Calculated properties

crystal	space group	functional	result
HgHfCl6	No. 148	HSE	calculated least direct gap 3.41 eV; calculated band gap with spin-orbit coupling 3.40 eV; calculated least direct gap with spin-orbit coupling 3.40 eV
KLuSiS4	P21	r2SCAN + spin-orbit coupling	valence spin splitting 4 meV; conduction spin splitting 3 meV
Sr2Ag7Al3	P2/m	r²SCAN	resistivity times mean free path along worst axis 19.0 ×10⁻¹⁶ Ω m²
inverse perovskite Tm3InN	-	r²SCAN	electrons per atom (filled shells, N 2p) 4.1; band centre from the Fermi level (filled shells, N 2p) -4.36 eV
C16H14CaO8	No. 15	r2SCAN+rVV10	electron effective mass 9.70 m_e
TaPtGe	No. 62	r²SCAN	volume 16.0 Å³/atom
Cs3AgF5	No. 127	r²SCAN	nearest neighbours (Ag–F) 2.06 Å; nearest neighbours (Cs–F) 2.89 Å
Fe3Rh12Al	No. 123	r²SCAN	formation energy -0.20 eV/atom